Mg₂CdO₃ (magnesium cadmium oxide) in Immm, (001)-plane biaxial strain: -1.5% by GGA-PBEsol => directionally averaged hole effective mass (harmonic mean) 1.216 mₑ, strain energy 4.918 meV per atom, average of the two in-plane principal stresses (tension taken as positive) -4.743 GPa
In6Ga2Se5S3 in Pm, -0.8% biaxial strain in the (001) plane by LDA => average electron effective mass 0.10 mₑ
AlNO4 in P21 by GGA-PBEsol => calculated electronic band gap 5.46 eV
intermetallic Ru₅Rh in C2/m, (001)-plane biaxial strain: +0.8% by r²SCAN => N(E) within ~0.2 eV of EF 1.041 states/eV per atom, strain energy 3.759 meV per atom, average of the two in-plane principal stresses (tension taken as positive) 5.688 GPa
intermetallic ZnIn₅ in R32 by optB88-vdW (remark: without LO-TO splitting) => highest phonon wavenumber at q = 0 (without LO–TO splitting) 114 cm⁻¹
intermetallic TaIrV in Pnma by GGA-PBEsol => ρ_calc 15.28 g/cm3, mean nearest-neighbour distance 2.498 angstrom, lattice parameter a 6.518 angstrom, b 3.864 angstrom, length of lattice vector c 7.322 angstrom, mean distance d_avg of the 9 nearest atoms from the V site 2.615 angstrom
ScAlN₂ (scandium aluminum nitride) in P4/mmm, (110)-plane biaxial strain: +0.8% by GGA-PBE (remark: without LO-TO splitting) => highest phonon wavenumber at q = 0 (without LO–TO splitting) 599 cm⁻¹
Ge₂SSe, sheet by GGA-PBEsol (remark: doubtful) => average electron effective mass 0.20 mₑ
K2Li8TaNbO10 in P1, +0.8% biaxial strain in the (010) plane by r²SCAN => directionally averaged hole effective mass (harmonic mean) 2.241 mₑ
LiPt7 in Fm-3m by GGA-PBE => N(E) within ~0.2 eV of EF 1.131 states/eV per atom
SnSi5 in I-4m2 by HSE06@PBE => calculated direct band gap 0.853 eV
VMo₂N₃ (vanadium molybdenum nitride) in P3̄m1 by GGA-PBE => N(E) within ~0.4 eV of EF 0.490 states/eV per atom, energy relative to the P6̄m2 ordering -11.74 meV per atom